Computed values

Within TASK, a neutral native strontium interstitial in tetragonal SrCrF$_{4}$ in #140 (24-atom host supercell) is found to have a total spin magnetic moment of the cell of 18 Bohr magnetons and a maximum site-projected spin moment of 4.678 Bohr magnetons.

Within GGA-PBEsol, substitutional cobalt on the vanadium site in scheelite-type yttrium orthovanadate in #88 (substituted fraction x = 1/4) is found to have a total spin magnetic moment of the cell of 4 Bohr magnetons and a maximum site-projected spin moment of 2.216 Bohr magnetons.

Within r²SCAN, Zn substituting for In in GdInO3 in P63cm (1 in 6) is found to have a total spin magnetic moment of the cell of 43 Bohr magnetons and a maximum site-projected spin moment of 6.926 Bohr magnetons.

Within r2SCAN+D4, substitutional bromine on the oxygen site (site 3 of 3) in orthorhombic magnesium selenate in #62 (substituted fraction x = 1/32) is found to have a total spin magnetic moment of the cell of 1 Bohr magnetons and a maximum site-projected spin moment of 0.322 Bohr magnetons.

Within r²SCAN, substitutional mercury on the indium site in monoclinic Cs$_{2}$RbInI$_{4}$ in #10 (substituted fraction x = 1/4) is found to have a total spin magnetic moment of the cell of 1 Bohr magnetons and a maximum site-projected spin moment of 0.448 Bohr magnetons.

Substitutional titanium on the copper site in tetragonal CuBS$_{2}$ in #122 (substituted fraction x = 1/10) was studied in TASK, where its total spin magnetic moment of the cell equals 3.001 Bohr magnetons and its maximum site-projected spin moment equals 1.795 Bohr magnetons.

Substitutional niobium on the lanthanum site in orthorhombic perovskite lanthanum gallate (substituted fraction x = 1/8) was studied in GGA-PBEsol, where its total spin magnetic moment of the cell equals 2 Bohr magnetons and its maximum site-projected spin moment equals 1.002 Bohr magnetons.

Within vdW-DF-cx, substitutional lutetium on the barium site in B8 barium monoxide (x_Lu = 6.25%) (remark: doubtful) is found to have a total spin magnetic moment of the cell of 0.407 Bohr magnetons and a maximum site-projected spin moment of 0.027 Bohr magnetons.

Within vdW-DF-cx, a neutral Pb-on-Se antisite in Pb3SnS3Se in R3m (32-atom cell) (remark: doubtful: the moment doesn't fit the electron count, so bands are partly filled on this k-mesh) is found to have a total spin magnetic moment of the cell of 1.068 Bohr magnetons and a maximum site-projected spin moment of 0.322 Bohr magnetons.

Within r2SCAN+rVV10, substitutional nickel on the copper site in orthorhombic CaScCuSe$_{3}$ in #63 (substituted fraction x = 1/6) is found to have a total spin magnetic moment of the cell of 1 Bohr magnetons and a maximum site-projected spin moment of 0.801 Bohr magnetons.

Within LDA, substitutional lead on the ruthenium site in rhombohedral RuTlF$_{6}$ in #148 (substituted fraction x = 1/4) is found to have a total spin magnetic moment of the cell of 8 Bohr magnetons and a maximum site-projected spin moment of 1.811 Bohr magnetons.

A neutral N vacancy (next to 3 Ga and 1 In) in In2Ga4N5As in P3 (36-atom cell) was studied in HSE (remark: doubtful), where its total spin magnetic moment of the cell equals 0.000 Bohr magnetons and its maximum site-projected spin moment equals 0.000 Bohr magnetons.

Within GGA-PBEsol, substitutional barium on the rubidium site in tetragonal Rb$_{2}$VF$_{4}$ in #139 (substituted fraction x = 1/8) (remark: doubtful) is found to have a total spin magnetic moment of the cell of 0.121 Bohr magnetons and a maximum site-projected spin moment of 2.377 Bohr magnetons.

Substitutional cadmium on the indium site in rhombohedral NaAg$_{2}$InCl$_{6}$ in #146 (substituted fraction x = 1/4) was studied in r2SCAN+rVV10 (remark: doubtful), where its total spin magnetic moment of the cell equals 0.250 Bohr magnetons and its maximum site-projected spin moment equals 0.035 Bohr magnetons.

Within AM05, substitutional germanium on the boron site (site 2 of 2) in triclinic LiZnBO$_{3}$ in #2 (substituted fraction x = 1/8) is found to have a total spin magnetic moment of the cell of 1 Bohr magnetons and a maximum site-projected spin moment of 0.282 Bohr magnetons.

A neutral Ga vacancy in GaSi3C3N in Pm (32-atom cell) was studied in TM, where its total spin magnetic moment of the cell equals 2.921 Bohr magnetons and its maximum site-projected spin moment equals 0.374 Bohr magnetons.

Neutral ruthenium on the copper site in hexagonal RuNi$_{2}$Cu in #187 (36-atom host supercell) was studied in GGA-PBEsol (remark: doubtful), where its total spin magnetic moment of the cell equals 2.086 Bohr magnetons.

Within GGA-PBEsol, the neutral nitrogen vacancy in trigonal Mn$_{2}$RuC$_{6}$N$_{6}$ in #162 (30-atom host supercell) (remark: doubtful: the cell isn't fully relaxed) is found to have a total spin magnetic moment of the cell of 3 Bohr magnetons and a maximum site-projected spin moment of 4.188 Bohr magnetons.

Neutral magnesium on the hafnium site in orthorhombic MgZnHfO$_{4}$ in #74 (28-atom host supercell) was studied in r2SCAN+D3(BJ), where its total spin magnetic moment of the cell equals 1.994 Bohr magnetons and its maximum site-projected spin moment equals 0.286 Bohr magnetons.

Within WC, substitutional oxygen on the fluorine site (site 1 of 3) in triclinic copper fluorosilicate in #2 (x_O = 16.7%) is found to have a total spin magnetic moment of the cell of 2 Bohr magnetons and a maximum site-projected spin moment of 0.785 Bohr magnetons.

Within HSE, substitutional antimony on the hafnium site (next to 6 S) in a sheet of Hf$_{2}$TiS$_{5}$Se (x_Sb = 16.7%) (remark: doubtful) is found to have a total spin magnetic moment of the cell of 1 Bohr magnetons.

Co substituting for In in In2Ge2O7 in Fd-3m (1 in 8) was studied in GGA-PBEsol, where its total spin magnetic moment of the cell equals 4 Bohr magnetons and its maximum site-projected spin moment equals 2.838 Bohr magnetons.

Substitutional gallium on the tin site in monoclinic Li$_{2}$SnGeS$_{4}$ in #8 (substituted fraction x = 1/4) was studied in GGA-PBEsol (remark: doubtful), where its total spin magnetic moment of the cell equals 0.333 Bohr magnetons and its maximum site-projected spin moment equals 0.078 Bohr magnetons.

Neutral zirconium on the tin site (site 1 of 4) in hexagonal ZrMn$_{6}$AlSn$_{5}$ in #187 (39-atom host supercell) was studied in SOGGA (remark: doubtful), where its total spin magnetic moment of the cell equals 36.36 Bohr magnetons.